Simulation summary

Within r²SCAN, Y36Ir12CO11 (#10) (no spin) is found to have a formation enthalpy of -1.6 eV/atom.